First-principles data

## Al (Fm-3m), cleavage through a sheet of interstitial C in the (111) plane, 3.63 C per nm² or 1 per 4 primitive cells of the plane, neutral cell, cut between atomic planes 2.30 Å apart
r2SCAN+rVV10 on r2SCAN geometries results
remark: not checked against measurements
E_seg per C atom (bulk → relaxed cleavage surface, negative values weaken cohesion): -0.15 eV
relative change in relaxed cleavage energy compared with the pristine crystal: -4.0 %
energy per unit cross-sectional area to cleave into two relaxed surfaces: 2.12 J/m^2